Q: What does r²SCAN+rVV10 give for BaSrCuTe<sub>3</sub> [#63]?
A: The average interband ε₂ between 800 and 2500 nm is 9.4.

Q: What does HSE06 give for Ca7NiIr2O12 [R32]?
A: The largest magnitude of the magnetisation integrated over one Ni-centred atomic sphere is 1.70 Bohr magnetons and the largest magnitude of the magnetisation integrated over one Ir-centred atomic sphere is 0.49 Bohr magnetons.

Q: What does r2SCAN give for Na2CdSn [P63/mmc]?
A: The bulk modulus B is 27 GPa.

Q: What does r²SCAN+U+rVV10 shifted to the HSE06 gap give for MnPO<sub>3</sub>F·2H<sub>2</sub>O [#2]?
A: The static index of refraction (electronic only) is 1.57, the high-frequency dielectric constant is 2.47, the index of refraction at 589 nm is 1.58, the birefringence Δn at long wavelengths is 0.048, the Δn at 589 nm is 0.049 and the V<sub>d</sub> is 76.